Computed values

formula, space group, case, theory, remark, ¹³⁹La Fermi contact hyperfine coupling [MHz], axial component T of the ¹³⁹La A-tensor (A∥ = a_iso + 2T) [MHz]
hexagonal lanthanum sesquioxide, No. 164, "Zr-on-La substitution, charge 0, spin 1/2, about Cs symmetry, nucleus: La with 7 O at 2.37 to 2.78 Å, 3.53 Å from the atom with the most spin, mean of 2 alike", PBEsol on HSE06 geometries, hardly checked against measurements for such a metal; this charge is never the stable one; the isotropic part lacks core polarization, -5.08, 1.37